{"compound": "La8Ru2C", "space_group": "C2/m", "method": "DFT (r2SCAN)", "local magnetic moment on C [μ_B]": 0.04}
{"compound": "cubic ScHfFeRu", "space_group": "#216", "method": "DFT (r2SCAN)", "E_f [eV/atom]": -0.35}
{"compound": "orthorhombic Au₄BiSb", "space_group": "#38", "method": "DFT (r2SCAN)", "maximum ρλ over the transport axes [×10⁻¹⁶ Ω m²]": 19.4}
{"compound": "rhombohedral Mg₂Pd₄SnBi", "space_group": "#166", "method": "DFT (r2SCAN)", "average interband ε₂ between 800 and 2500 nm": 19}
{"compound": "hexagonal Sc₃Co₂IrSn₃", "space_group": "#189", "method": "DFT (r2SCAN)", "E_f [eV/atom]": -0.55}
{"compound": "LaNiSn", "space_group": "P-62m", "method": "DFT (r2SCAN)", "5s orbital population per Sn atom (occupied states)": 1.3, "occupied Sn 5s band center relative to the Fermi level [eV]": -7.71, "5p orbital population per Sn atom (occupied states)": 2.8, "occupied Sn 5p band center relative to the Fermi level [eV]": -2.76}
{"compound": "monoclinic triiron tetraselenide (Fe₃Se₄)", "space_group": "#12", "method": "DFT (r2SCAN)", "mean net atomic charge of Fe from Bader analysis [e]": 0.86, "mean net atomic charge of Se from Bader analysis [e]": -0.64}
{"compound": "trigonal BaPbTeO₆", "space_group": "#149", "method": "DFT (r2SCAN)", "effective mass of electrons in the (001) plane [mₑ]": 0.44, "electron mass parallel to the c-axis [mₑ]": 0.74}
{"compound": "orthorhombic YZr₂Sn", "space_group": "#63", "method": "DFT (r2SCAN)", "Fermi-level density of states g(EF) in the presence of SOC [per eV per atom]": 0.48}
{"compound": "TiIrGe", "space_group": "Pnma", "method": "DFT (r2SCAN)", "bulk modulus B [GPa]": 205}
{"compound": "tetragonal LaIrPtGa₂", "space_group": "#129", "method": "DFT (r2SCAN)", "average interband ε₂ between 800 and 2500 nm": 34}
{"compound": "AlCr2VO6", "space_group": "R3", "method": "r2SCAN+U", "energy separation between the spin-up and spin-down valence band maxima [eV]": 1.07, "onset of opposite-spin states above the bottom of the conduction band [eV]": 0.73}
{"compound": "RbAlF4", "space_group": "P4/mmm", "method": "hybrid DFT (HSE06)", "calculated smallest valence-to-conduction band separation at the same k-point [eV]": 9.83, "calculated Eg (with SOC) [eV]": 9.41}
{"compound": "monoclinic ordered Cs₀.₅Rb₁.₅MgPb", "space_group": "#6", "method": "DFT (r2SCAN)", "nearest-neighbour bond length d(Mg–Pb) [Å]": 2.83, "nearest-neighbour bond length d(Rb–Pb) [Å]": 3.95, "nearest-neighbour bond length d(Cs–Rb) [Å]": 3.99, "minimum Rb–Rb interatomic distance [Å]": 4.01}
{"compound": "tetragonal bismuth oxytelluride (Bi₂O₂Te)", "space_group": "#139", "method": "DFT (r2SCAN)", "6s orbital population per Bi atom (occupied states)": 1.8, "mean energy of the filled bismuth 6s states measured from the valence band edge [eV]": -10.36, "6p orbital population per Bi atom (occupied states)": 1.6, "mean energy of the filled bismuth 6p states measured from the valence band edge [eV]": -4.83, "2p orbital population per O atom (occupied states)": 4.9, "mean energy of the filled oxygen 2p states measured from the valence band edge [eV]": -4.53}
{"compound": "KNa3Cu2P2", "space_group": "Pm", "method": "DFT (r2SCAN)", "3p orbital population per K atom (occupied states)": 6.0, "mean energy of the filled potassium 3p states measured from the valence band edge [eV]": -14.37, "3d orbital population per Cu atom (occupied states)": 9.8, "mean energy of the filled copper 3d states measured from the valence band edge [eV]": -2.38, "3p orbital population per P atom (occupied states)": 4.6, "mean energy of the filled phosphorus 3p states measured from the valence band edge [eV]": -1.94}
{"compound": "orthorhombic Zr₅Al", "space_group": "#65", "method": "DFT (r2SCAN)", "Zr 4d partial density of states at the Fermi level per eV per Zr atom": 1.18, "Al 3p partial density of states at the Fermi level per eV per Al atom": 0.26}
{"compound": "tetragonal HfAu₃", "space_group": "#139", "method": "DFT (r2SCAN)", "Fermi-level density of states g(EF) in the presence of SOC [per eV per atom]": 0.45}
{"compound": "orthorhombic CaMg₂TcN₄", "space_group": "#31", "method": "DFT (r2SCAN)", "total magnetic moment per atom [Bohr magnetons per atom]": 0.00}
{"compound": "orthorhombic Ba(BF₄)F", "space_group": "#31", "method": "DFT (r2SCAN)", "c-axis hole mass mh,c [mₑ]": 10, "hole effective mass along the a axis [mₑ]": 14}
{"compound": "tetragonal Ti₂NiAl", "space_group": "#123", "method": "DFT (r2SCAN)", "magnitude of e²qQ/h at the Ni site [MHz]": 15.6, "Ni NQR frequency ν_NQR (highest line) [MHz]": 7.82, "electric field gradient Vzz at Al [×10²¹ V/m²]": -2.24, "asymmetry parameter of the electric field gradient at Al": 0.00, "magnitude of e²qQ/h at the Al site [MHz]": 7.95, "Al NQR frequency ν_NQR (highest line) [MHz]": 2.39}
{"compound": "rhombohedral Tl₃TeO₃F₃", "space_group": "#160", "method": "DFT (r2SCAN)", "bandgap (r2SCAN, SOC not included) [eV]": 3.20}
{"compound": "rhombohedral La₂IrS", "space_group": "#166", "method": "r2SCAN+rVV10", "plasma frequency ωp [eV]": 3.58, "Fermi-surface rms average of vF [×10⁵ m/s]": 4.62, "ρ0 × λ [×10⁻¹⁶ Ω m²]": 19.0, "min. plasma freq. [eV]": 3.51, "Drude plasma energy (maximum over directions) [eV]": 3.72, "resistivity–mean free path product along the best axis [×10⁻¹⁶ Ω m²]": 16.0}
{"compound": "triclinic C₁₃H₁₇BO₃", "space_group": "#2", "method": "hybrid DFT (HSE06)", "calculated electronic band gap [eV]": 4.21}